Crystal	Space group	System	Theory	Remark	Result	experimental value
Zr₂Ti₂VN₅ (zirconium titanium vanadium nitride)	Imm2, orthorhombic	-	PET-OMat-S (machine-learned potential)	-	bulk modulus 241 GPa	-
HfFeSe	F-43m	-	DFT-PBEsol	-	average volume per atom 15.7 A^3/atom	-
Ta6NbRu5Cu2	Pm	neutral Ru vacancy (site 1 of 5), 28-atom cell, from the pure elements	PET-OMat-S (machine-learned potential)	-	E_f 2.32 eV	-
ordered Al₀.₅In₀.₅N	P4/mmm, tetragonal	(110)-oriented surface, d_slab = 8.8 Å	revTPSS	-	calculated minimum vertical band gap 1.659 eV	Al0.5In0.5N (alloy, wurtzite, P63mc): optical gap 2.56 eV (film, sputtered on sapphire, degenerate n-type 10^20-10^21 cm-3, Burstein-Moss shifted)
Hf2V2CN3	C2/m	(010) surface, 6.1 Å film	DFT (LDA)	-	vacuum work function 3.63 eV	-
fluorite calcium fluoride	-	(111)-oriented surface, d_slab = 18.8 Å	DFT-PBE	-	electron affinity (EA) 1.25 eV	-
Ge2STe	Cm	neutral Te vacancy, under -2% of biaxial strain in the (100) plane ({0001} on the underlying hexagonal axes), 36-atom cell	DFT-HSE06	doubtful: the step to a band edge, which was taken from another method's bands, may not hold here	calculated gap between the highest occupied and lowest unoccupied levels 0.000 eV	-
YInN₂ (yttrium indium nitride)	P4/mmm, tetragonal	-	PET-OMAD-S (machine-learned potential)	-	formation energy from the elements -0.82 eV/atom	-